Within r2SCAN+rVV10, the etch step *Hf + *OH + HBr(g) → *Hf-Br + H2O(g) (HBr turning OH into H2O; once the site has reacted with 1 HBr) on bare a-HfO2 (1.19 nm² cell) (remark: one patch of a glass that a learned potential made) is found to have a length of the newly formed Hf-Br bond in the product of 2.62 angstrom.